| formula | case | theory | remark | core-level Mg 2p3/2 binding energy (from the vacuum level of the adsorbate-free surface, calibrated to one measured line) [eV] |
|---|---|---|---|---|
| pristine MgO (100) facet | surface Mg atom (bonded to 3 O, and to C of the adsorbate; 0.5 Å above the adsorbate-free surface's top heavy atom) beside the adsorbed product of the step AlMe3 → AlMe2* + Me*, coverage 0.71 × 10¹⁴ cm⁻² | PBEsol ΔSCF on r2SCAN+rVV10 geometries | its lab check passed, but had no case like this; its calibration, in a metal, may not carry over; the product may have lower forms | 52.90 |